Computed values

r2SCAN meta-GGA run on tetragonal Ta2Ru4ZnSn (P4/mmm), (100) face finished: E_surf = 2.48 J m⁻²
r2SCAN meta-GGA run on rhombohedral La3Y9Sc7Ga12SbO48 (R3), (21-31) face (remark: may be polar) finished: E_surf = 1.59 J m⁻²